Calculated properties

AgCu$_{2}$Sn$_{4}$ (R$\bar{3}$m, #166) by DFT (PBEsol) → heat of formation -0.03 eV per atom
Cu$_{2}$Al (I4/mmm, #139), at the lattice parameters of Ni$_{2}$Al by SOGGA11 → elastic stiffness constant C$_{44}$ 124.5 GPa